Calculations on Mn1 O1 (space group #166) (transition: Néel) with HSE06 fit to orders yield a mean-field T_N from exchange constants fitted to magnetic orderings in HSE06 of 262 K, a Curie–Weiss temperature ΘCW from a spin-model fit to HSE06 energies of magnetic orders of -619 K, a spin-wave bandwidth (HSE06, total-energy mapping) of 42 meV and a spin-wave speed c from a spin model fitted to HSE06 energies of magnetic orderings of 15.7 km s⁻¹. When Mn1 O1 (fcc, Fm-3m) is measured, the Curie-Weiss temperature is -610 K.